With r²SCAN+rVV10, we obtain for ZnSnWSe5 (P3) a calculated energy gap of 0.0 eV.

Calculations on ordered Cd0.5Zn0.5S(010) (Pna21) with r²SCAN yield a surface energy of 0.5 J/m2.